DFT results

Task: estimate the B3LYP-D4/C-PCM with 12 explicit outer waters result for aqueous [Cu(CN)3]²⁻ (trigonal planar, singlet, ligand bound by 3 C; ligand, in any protonation state: cyanide).
Answer: average Cu–C(ligand) bond length 1.962 Å, number of H-bonds donated to outer-shell waters 0.00 and number of hydrogen bonds accepted from outer-sphere water molecules 7